r²SCAN predicts that NbRu$_{3}$ (space group P6$_{3}$/mmc) has an average formation energy E$_{f}$ for a vacancy set of 2.17 eV.